DFT results

Q: What does r²SCAN+rVV10 give for the band of the rock of CH2 bonded to two C (mixed with the rock of CH3 bonded to C; the lower in wavenumber of 2 such; one mode per cell) at the reacting site after the step Ru(EtCp)2 → C14H17Ru* + H* (Ru(EtCp)2 dissociates at a C-H bond of an ethyl's CH3) on Ir(111), with a quarter layer of O in fcc hollows (2×2) (1.0 nm² cell) (remark: such values missed their lab check in r2SCAN+rVV10; the product may have lower forms)?
A: The wave number (harmonic) is 784 cm-1.

Task: estimate the rev-vdW-DF2 result for an ordered monolayer of the thiol C2H6S (R-SH → RS* + ½ H2, R = ethyl) on bare NiAl(110) (4.33 molecules per nm², 1 per cell) (remark: this kind of calculation missed its lab check; such changes were mostly too negative).
Answer: coating-induced work function change -1.21 eV

Task: estimate the r²SCAN with HSE06 band edges result for Fe_i in HfO2 (space group Pca2_1) (remark: a lower state may be missing; less sure for a partly filled d or f shell; the host's gap may be too narrow).
Answer: ε(-1/-2) − Ev 5.37 eV and Ec − ε(-1/-2) 0.72 eV

Task: estimate the PBEsol with a finer k-mesh on r²SCAN+rVV10 geometries result for a ferroelectric Pca2_1 ZrO2(001) film sandwiched between Ti-terminated TiN(111) electrodes under short-circuit conditions (8 cation planes thick, rock-salt TiN strained to fit the film, abrupt single-domain model, polarization counted from cubic fluorite, with 1 O removed for each outermost cation at its top interface) (remark: not checked against measurements).
Answer: energy difference between polarization states (up minus down) -0.12 J/m²

Task: estimate the optB88-vdW//rev-vdW-DF2 result for the reaction Si3H8* → SiH3SiHSiH3* + H* on Si-terminated IrSi(011) (axes b < a < c) precovered with 2.5 CH2CHCH2 per nm² (1.57 nm² cell) (remark: the same calculation in rev-vdW-DF2 missed its lab check on clean surfaces' barriers; the layer rearranges into a higher form than its reference, and a lower one may exist; an adsorbate has partly split).
Answer: activation barrier for the back reaction starting from separately adsorbed products 2.25 eV

Q: What does PBEsol on HSE06 geometries give for N on As's site next to Sn on Ga's site in zinc-blende GaAs (space group F-43m) (charge 0, spin 1/2, about C3v symmetry, nucleus: Sn with 1 N at 2.37 Å and 3 As at 2.67 to 2.68 Å, part of the defect, 2.37 Å from the atom with the most spin) (remark: a mean over unlike nuclei or directions)?
A: The N↑ − N↓ in the atom's Voronoi cell is 0.164 electrons.

Task: estimate the RPBE at r²SCAN's lattice result for a nearest-neighbor Cu_Zn–Si_Zn pair in B4 ZnO (charge +2, C1 symmetry, local vibrational mode: the 3rd highest of 4, mainly a stretch of O-Si) (remark: its lab check passed, but had no case like this).
Answer: wave number within the harmonic approximation 804 cm-1

Task: estimate the RPBE at r²SCAN's lattice result for a nearest-neighbor B_Ga–Sc_Ga pair in wurtzite GaN (charge +1, Cs symmetry, local vibrational mode: the 3rd highest of 8, mostly of atoms other than the defect's B).
Answer: wave number within the harmonic approximation 826 cm-1

Q: What does DFT-r2SCAN give for a Ga atom (bonded to 5 O; to 4 O without the defect; 3.50 Å from the defect) at an O vacancy holding one H (charge +1; as H on metal; the missing O was bonded to 3 Ga; nearest metals Ga at 1.7 Å, Ga at 1.9 Å, Ga at 2.3 Å, Ga at 3.0 Å and Ga at 3.7 Å) in amorphous-phase Ga2O3 (remark: not checked against measurements; a learned potential made the glass; without the cell's charged background, about 0.2 eV higher per unit of positive charge; with the core hole its sign may differ)?
A: The initial-state ΔBE(Ga 1s) vs. the Ga mean in the defect-free film is 0.34 eV and the change in the atom's initial-state Ga 1s binding energy on introducing the defect is 0.13 eV.

Task: estimate the DFT-r2SCAN result for Na_Zn at the Zn core of the 30° Shockley partial dislocation in ZnSe (space group F-43m) (Burgers vector 1/6⟨112⟩, line along ⟨110⟩, glide plane (111), core structure: glide set, unreconstructed, one defect per 16.0 Å of line) (remark: this method missed its lab check in Si; includes the potential of a charged line, which depends on the cell).
Answer: defect–dislocation binding energy at EF = EV + 0.57 eV, positive for attraction 0.93 eV and defect–dislocation binding energy at EF = EV + 1.56 eV, positive for attraction 0.93 eV

Q: What does PBEsol on HSE06 geometries give for Mo_Si in 4H-SiC (4H polytype, charge -1, spin 3/2, on the quasi-cubic site of Si, about Cs symmetry, nucleus: Si with 4 C at 1.85 to 1.91 Å, 3.16 Å from the atom with the most spin, mean of 2 alike)?
A: The N↑ − N↓ in the atom's Voronoi cell is 0.038 electrons.

Q: What does PBEsol + non-self-consistent spin-orbit coupling on rescaled r²SCAN geometries give for a freestanding (111) thin film (t = 3.04 nm) of ZrN (space group Fm-3m) (23 atomic layers, both faces Zr-terminated, 300 K, current along [10-1]) (remark: not checked against measurements; functionals differ widely on its moments; run without spin, though it may be magnetic)?
A: The ballistic conductance per unit width at E − EF = -0.2 eV is 25.3 G₀/nm, the ballistic conductance per unit width at E − EF = -0.1 eV is 27.4 G₀/nm, the ballistic conductance per unit width at E − EF = +0.1 eV is 28.4 G₀/nm and the ballistic conductance per unit width at E − EF = +0.2 eV is 29.9 G₀/nm.

Q: What does rev-vdW-DF2 give for an ordered monolayer of the amine C4H11N (R-NH2 → RNH2*, R = butyl) on bare Ni(111) (3.85 molecules per nm², 1 per cell) (remark: this kind of calculation missed its lab check)?
A: The film thickness from the topmost atom of the uncoated substrate to the topmost atom of the monolayer, ignoring hydrogen is 6.6 angstrom.

Q: What does r²SCAN+rVV10 give for wurtzite-type AlN with calcium substituted on 16.7% and zirconium on 16.7% of the cation sites ((0001) film at -3% biaxial strain, one quasi-random Al32Ca8Zr8N48 cell, uniform polarization reversal through the layered hexagonal structure) (remark: not checked against measurements)?
A: The E_reversed − E_initial (dopants fixed in place) is -15.8 meV per formula unit and the switched charge density along c divided by two (Ps) is 128.3 μC/cm2.

Q: What does optB88-vdW//rev-vdW-DF2 give for HCO(a) → CH(a) + O(a) on RuAl(110)-Al/Ru (remark: not checked against measurements)?
A: The reaction energy at infinite separation of the adsorbed species is -0.87 eV.

Task: estimate the ωB97M-V//r²SCAN+rVV10 result for OH over fluorinated c-In2O3(111) (bixbyite, 10.1 F per nm²) (coverage 0.56 per nm², intact) (remark: not checked against measurements; one of several forms of this termination; a bond of the surface opens).
Answer: adsorbate binding energy Eb (more negative = stronger binding) -1.14 eV

Q: What does RPBE//r²SCAN+rVV10 give for the reaction Sn* + 4 F* + 4 CH3SH(g) → Sn vacancy + Sn(SCH3)4(g) + 4 HF(g) at a top Sn atom (originally bonded to 6 F) on SnF4(001) (1.65 nm² cell) (remark: r2SCAN+rVV10 missed its lab check on which materials etch)?
A: The energy of the overall reaction per atom removed is 1.17 eV.

Q: What does DFT-HSE06 give for a nearest-neighbor Si_Zr–Sr_Zr pair in monoclinic ZrO2 (charge -1, spin 1/2, about C1 symmetry, nucleus: O with 1 O at 2.11 Å and 3 Zr at 2.17 to 2.27 Å, with the most spin) (remark: this charge is never the stable one)?
A: The p-projected spin magnetization within the atom's PAW sphere is 0.563 electrons.

Q: What does r²SCAN+rVV10//rev-vdW-DF2 give for *MoO2I2 → *MoO2I + *I on CO*-precovered Mo(110), 10.7 CO* nm⁻² (1.12 nm² cell) (remark: the same calculation in rev-vdW-DF2 missed its lab check on clean surfaces' barriers; the layer rearranges into a higher form than its reference, and a lower one may exist; the barrier may be too high, as the path starts above the reactants' lowest state; the saddle has no imaginary mode on a rigid slab)?
A: The energy barrier for the surface reaction from the adsorbed initial state is 1.45 eV.

Task: estimate the HISS result for Cl on O's site in amorphous Ga-Zn oxide (Ga:Zn = 1:1) (remark: a learned potential made the glass; not checked against measurements; a lower hop is often missed; one hop doesn't show how mobile it is).
Answer: σ(Em,min) over sites, Cl single hop, q = +1 0.57 eV

Task: estimate the HSE06 on r²SCAN+rVV10 geometries result for Ba-doped monoclinic Hf0.5Zr0.5O2 (P21/c) with Ba on 3.12% of cation sites and charge-compensating vacancies on 1.56% of O sites (clamped to the polar phase's (111) plane at +1% biaxial strain, in its own lowest orientation, one quasi-random Zr16Hf15BaO63 cell) (remark: not checked against measurements).
Answer: HOMO energy relative to the polar Pca2_1 film, anion-aligned 0.00 eV and CBM relative to the polar Pca21 film's CBM, anion-aligned -0.04 eV

Task: estimate the r²SCAN+rVV10//rev-vdW-DF2 result for the reaction Hf(HCl)Cp(NH)Cl* → HfCp(NH)Cl* + HCl* on Hf/N-terminated HfN(100) (remark: the same calculation in rev-vdW-DF2 missed its lab check; only an estimate, as no saddle converged; a reactant or product has no intact minimum).
Answer: energy barrier for the surface reaction from the adsorbed initial state 0.19 eV

Q: What does LAK on r²SCAN geometries give for a Zn atom (bonded to 4 O; 3.09 Å from the defect) at an O vacancy (charge +2; the missing O was bonded to 1 In, 1 Ga and 2 Zn; nearest metals Ga at 2.3 Å, Zn at 2.3 Å, Zn at 2.5 Å, In at 2.6 Å and Zn at 3.1 Å) in amorphous In-Ga-Zn oxide (In:Ga:Zn = 3:2:1) (remark: such values missed their lab check; a learned potential made the glass)?
A: The ⁶⁷Zn quadrupole coupling constant (C_Q) is 28.5 MHz.

Task: estimate the DFT-HSE06 result for an oxygen vacancy near the a-SiO2/β-Ga2O3(010) interface (3.1 Å into the amorphous SiO2 from interface 1, at a site bonded to 2 Si) (remark: one site in one model).
Answer: total spin magnetic moment (q = +2) 0.00 Bohr magnetons and R_min(Si-Si) across the vacancy (charge +2) 4.64 angstrom